Computed values

According to DFT-r2SCAN, C3PbZr4 in R-3m, No. 166 has a B_0 of 157 GPa.
According to DFT-r2SCAN, Ge2RhY in Cmcm, No. 63 has a B_0 of 116 GPa.